Computed values

Calculations on the (112) surface of La4In2O (I4/mmm) with r2SCAN meta-GGA yield a specific surface energy of 0.79 J m⁻². Calculations on cubic Ga7InAs8 (F-43m) with r2SCAN meta-GGA yield a calculated band-gap energy of 0.68 eV. Calculations on the (0001) surface of Pt3Se2 (R32) with r2SCAN meta-GGA (remark: perhaps lowered by a distortion) yield a specific surface energy of 0.62 J m⁻². With r2SCAN meta-GGA, we obtain for hexagonal AgYO2 (P63/mmc) an a-axis lattice thermal conductivity at 300 K (r2SCAN, phonon BTE) of 14.86 W/mK, a lattice thermal conductivity along the b axis at 300 K (BTE, r2SCAN) of 14.86 W/mK, a κL,c(300 K) from DFT (r2SCAN) + phonon BTE of 26.52 W/mK, a phonon mean free path at 50% cumulative lattice thermal conductivity at 300 K (BTE, r2SCAN) of 88.5 nm, an average LTC at 300 K excluding isotope scattering, from r2SCAN Boltzmann transport calculations of 18.94 W/mK and a Γ_4ph/Γ_total of heat-carrying phonons at 300 K (r2SCAN, BTE) of 18.5 %. With r²SCAN+rVV10, we obtain for monoclinic CdAsP (C2) a magnetization M of 0.00 Bohr magnetons per atom. Calculations on trigonal ZnMg2P2 (P3m1) with r²SCAN+rVV10 yield a largest principal value of the r2SCAN BTE lattice thermal conductivity tensor at 300 K of 2.53 W/mK. Calculations on monoclinic ZnCu2GeTe2S2 (C2) with r2SCAN meta-GGA yield an E_f of -0.36 eV/atom. With Boltzmann equation in r²SCAN, we obtain for Zn3Sn2O7 (Cmc21) a relative coherence contribution to the lattice thermal conductivity at 300 K (BTE, r2SCAN) of 10.11 %, a max/min LTC anisotropy at 300 K (DFT-r2SCAN + BTE) of 1.04, a worst-direction phonon thermal conductivity kph at 300 K (Boltzmann transport, r2SCAN) of 5.84 W/mK, a mean relative phonon linewidth at 300 K (r2SCAN) of 2.1 % and a r2SCAN direction-averaged lattice thermal conductivity κL at 300 K of 5.99 W/mK. Calculations on a (001)-oriented surface of tetragonal TiMgN2 (I41/amd) with r2SCAN meta-GGA yield a specific surface energy of 1.31 J m⁻². Calculations on tetragonal SnTi2O6 (P42/mnm) with r²SCANh yield an E_f of -2.83 eV/atom. With r2SCAN meta-GGA, we obtain for the (001) surface of Sr2AgTaO6 (P21/m) (remark: may be polar) a specific surface energy of 0.96 J m⁻². With DFT (PBEsol), we obtain for ZrTiC (Imma) a cell volume per atom of 15.0 Å³ per atom. With r2SCAN meta-GGA, we obtain for orthorhombic TaTmCa2O6 (Imm2) (remark: 4f moments left out) a magnetization M of 0.00 Bohr magnetons per atom. Calculations on AgCdAlTe3 (I-42d) with DD-r²SCANH with spin-orbit coupling yield a calculated band-gap energy of 1.82 eV. With r2SCAN meta-GGA, we obtain for B2 ZnMn a ρ of 7.09 g/cm³, an energy above the convex hull of competing phases of -11 meV per atom, a cohesion energy of 2.46 eV/atom and a total DOS at the Fermi energy of 0.38 per eV per atom. Calculations on hexagonal CuLuO2 (P63/mmc) with r2SCAN meta-GGA yield an E_f of -2.58 eV/atom.